Simulation summary

Within ωB97M-V/SMD//B3LYP-D4 with no outer waters, [Hg(C₅H₇O₂)(OH)] (solvent: water) (linear, singlet, ligand bound by 1 C; ligand, in any protonation state: acetylacetonate) is found to have an intrinsic atomic orbital (IAO) charge of the Hg atom of 1.25 e, an intrinsic atomic orbital charge on the acetylacetonate ligand of -0.57 e, an IAO charge on the hydroxide ligand of -0.69 e and a net atomic charge of the most positive H from IAO population analysis of 0.393 e.